Calculated properties

Within r2SCAN+rVV10, an F atom (bonded to 2 Zr of the surface) of reacted SiF4 (split into F3Si (on O and Zr) and F (on Zr)) on bare monoclinic ZrO2(-111) (coverage 0.75 per nm²) (remark: other products may be lower) is found to have a shortest F–Zr_surf bond distance of 2.08 Å, a longest F–Zr bond length to the surface of 2.65 Å and a z coordinate relative to the highest non-hydrogen atom of the slab without adsorbate of 0.2 Å.